Calculated properties

- the gas-phase ligand exchange Cu(dmap)2 + Zn(C2H5)2 → Cu(C2H5)(dmap) + Zn(C2H5)(dmap), dmap: 1-dimethylamino-2-propoxide: ωB97X-D3(BJ) Cu-O distance (reacting bond in the first reactant) 1.88 Å, Cu-O Mayer bond order (reacting bond in the first reactant) 1.17, Hirshfeld charge on the Cu in the first reactant 0.57 e, Zn-C distance (reacting bond in the second reactant) 1.96 Å, Zn-C Mayer bond order (reacting bond in the second reactant) 0.97, Hirshfeld charge on the Zn in the second reactant 0.48 e